Computed values

Within r²SCAN+rVV10, a shorted capacitor of wurtzite Al0.67Sc0.33N (0001) between Ru(0001) electrodes (8 cation planes thick, ordered alloy with zigzag chains of the rarer cation, hcp Ru strained to fit the film, abrupt single-domain model, polarized from bottom to top, with one N moved from the film's outermost layer into the electrode at the top interface, one per 83 Å², neutral cell, planes counted from the interface that the polarization points away from) (remark: not checked against measurements) is found to have an out-of-plane polar cation–anion displacement in cation layer 1 of 0.49 Å, an out-of-plane polar cation–anion displacement in cation layer 2 of 0.50 Å, an out-of-plane polar cation–anion displacement in cation layer 3 of 0.50 Å, an out-of-plane polar cation–anion displacement in cation layer 4 of 0.50 Å, an out-of-plane polar cation–anion displacement in cation layer 5 of 0.51 Å and an out-of-plane polar cation–anion displacement in cation layer 6 of 0.50 Å. Within r²SCAN+rVV10, an MFM capacitor at 0 V (ferroelectric: Pca21 Hf₀.₅Zr₀.₅O₂ (111), both electrodes: Rh (111)) (6 cation planes thick, ordered alloy, fcc Rh strained to fit the film, abrupt single-domain model, polarization counted from cubic fluorite, with 1/2 F added for each outermost cation at its top interface, polarized toward the top interface, planes counted from the interface that the polarization points away from) (remark: not checked against measurements; the film became distorted at an interface) is found to have an out-of-plane polar cation–anion displacement in cation layer 1 of 0.17 Å, an out-of-plane polar cation–anion displacement in cation layer 2 of 0.20 Å, an out-of-plane polar cation–anion displacement in cation layer 3 of 0.20 Å, an out-of-plane polar cation–anion displacement in cation layer 4 of 0.20 Å, an out-of-plane polar cation–anion displacement in cation layer 5 of 0.22 Å and an out-of-plane polar cation–anion displacement in cation layer 6 of 0.26 Å.